B segregant at the coincidence interface between Ir(111) and β-Si₃N₄(0001) (most stable solute position, Γ = 1/1.60 atoms/nm², 25:3 interface supercell, twisted by 30°, Si₃N₄ lattice strained 3.2% and 3.2%) was studied in DFT-r2SCAN (remark: an idealized interface, with no sites tried inside the Si3N4), where its distance from the B solute to the nearest N atom equals 1.34 Å, its B solute charge from Bader analysis equals 1.26 e and its B solute Voronoi volume equals 11.8 Å³.